Formula & Case & Method & Remark & Result \\
\hline
clean monoclinic WO$_3$(001) & ordered monolayer of the alcohol C4H10O (R-OH → RO* + H*, R = butyl, H* on a surface anion), 3.69 molecules per square nanometre, with 2 in the computational cell & r²SCAN+rVV10 on rev-vdW-DF2 geometries & this kind of calculation missed its lab check; such changes were mostly too negative; protons moved, so the layer isn't quite the equation's product & work function change upon coating (vacuum level shift, no band bending) -2.04 eV \\
(111) face of Si with one Si–H bond per top-layer atom & ordered monolayer of the alkyne C12H5F17 (Si-H* + R-C≡CH → Si-CH=CHR*, R = 1H,1H,2H,2H-perfluorodecyl), 2.23 molecules per square nanometre, with 2 in the computational cell & BEEF-vdW on rev-vdW-DF2 geometries & this kind of calculation missed its lab check; such changes were mostly too negative & work function change upon coating (vacuum level shift, no band bending) -0.22 eV \\
uncoated Cu$_2$O(111) substrate & ordered monolayer of the thiol C10H5F17S (R-SH → RS* + H*, R = 1H,1H,2H,2H-perfluorodecyl, H* on a surface anion), 1.61 molecules per square nanometre, with 1 in the computational cell & rev-vdW-DF2 & this kind of calculation missed its lab check; such changes were mostly too negative; a non-stoichiometric surface may be more stable; includes a rearrangement of the surface & work function change upon coating (vacuum level shift, no band bending) -0.46 eV \\
bare Cu(100) surface & ordered monolayer of the carboxylic acid C19H38O2 (R-COOH → RCOO* + ½ H2, R = octadecyl), 3.94 molecules per square nanometre, with 1 in the computational cell & r²SCAN+rVV10 on rev-vdW-DF2 geometries & this kind of calculation missed its lab check; such changes were mostly too negative & overlayer-induced change in work function ΔW -0.90 eV \\